First-principles data

At the SevenNet-l3i5 (machine-learned potential) level, Zn3PbSn2P6 (P-4m2) (ε_biax = -2.4% in the (100) plane) shows a cell volume per atom of 23 Å^3/atom.

According to PET-OMat-S (machine-learned potential), K2BaGeO4 (I-4) has a cell volume per atom of 21 Å^3/atom.